First-principles data

| Crystal | Case | Functional | Remark | Oxygen-17 quadrupolar coupling C_Q [MHz] | Electric field gradient asymmetry parameter |
|---|---|---|---|---|---|
| InGaZnO₄ (amorphous) | O atom (bonded to 3 In and 1 Ga; 3.44 Å from the defect) at interstitial H (charge -1; as a hydroxyl; nearest metals Ga at 2.5 Å, In at 2.6 Å, Zn at 2.8 Å, Zn at 2.9 Å and In at 3.1 Å) | DFT-r2SCAN | such values missed their lab check; a learned potential made the glass; it may ionize in a larger cell; metals trap two of the electrons, and in HSE06 such forms are almost never as stable as charge +1 | 2.81 | 0.80 |